First-principles data

WC predicts that CsCl-type IrAl has a mean Fermi velocity of 4.325 10⁵ m/s, a Drude plasma energy (mean over directions) of 4.387 eV and a resistivity times mean free path, ρλ (mean over directions) of 22.81 10⁻¹⁶ Ω m².

LDA gives MoWS4 (P-6m2) (remark: doubtful: it includes the strain energy of another functional's geometry) a formation energy of -1.07 eV per atom.

PBEsol predicts that BiAs (bismuth arsenide) (R3m) has a lowest optical phonon at the zone centre (negative if imaginary) of 91.46 cm⁻¹.

PBEsol gives Sc6InN7 (R-3m) (+3% biaxial (0001) strain at constant perpendicular cell length) (remark: doubtful) an energy relative to the unstrained cell of 30.90 meV/atom.

LAK gives HfZr4N5 (I4/m) a volume of 12.3 Å³ per atom.

rVV10 gives SnPbBr4 (P2/m) (+1.8% [010]/[001] shear strain) an electron effective mass of 0.37 electron masses.

PBEsol predicts that Au2Ag3Pd3In2 (Pm) (Pm configuration, 42% heteroatomic pairs) has a volume of 17.0 Å³ per atom.

PBEsol predicts that CoZnTe2 (P-3m1) (uniaxial strain ∥ [11-20]: -0.75%) has a lattice constant a of 4.205 Å, a lattice constant c of 5.146 Å, a density of 8.039 g/cm³, a mean distance to the nearest neighbour of 2.615 Å, a shortest distance from Te to its first shell of neighbours of 2.658 Å and a longest distance from Te to its first shell of neighbours of 2.832 Å.

PBE gives Li4InVO6 (Cm) (remark: doubtful) a hole mass (harmonic mean over directions) of 2.509 m_e.

PET-MAD-S 1.6 (machine-learned potential) gives Si2GeSn (P3m1) ([11-20] axis strained by +1.6%, remaining dimensions unchanged) an energy relative to the unstrained cell of 2.084 meV/atom and a uniaxial stress, positive in tension of 1.756 GPa.

optB86b-vdW gives Pb5C3Ge2 (P3m1) (at 0.5 GPa) a density of states within about 0.2 eV of the Fermi level of 0.209 states/eV per atom.

PBE gives RuCoNiSi6 (P3m1) (+1.5% biaxial strain in the (0001) plane) a density of states within about 0.2 eV of the Fermi level of 0.336 states/eV per atom.